Simulation summary

Compound & System & Theory & Remark & Ru 3d5/2 CLS relative to the substrate component [eV] \\
\hline
clean RuAl(110) & surface Ru atom (bonded to 6 Al and 4 Ru, and to O of the adsorbate; level with the adsorbate-free surface's top heavy atom) beside intact adsorbed CF3COOH, adsorption density 1.00 nm⁻² & RPBE ΔSCF on r2SCAN+rVV10 geometries & its lab check passed, but had no case like this & -0.02 \\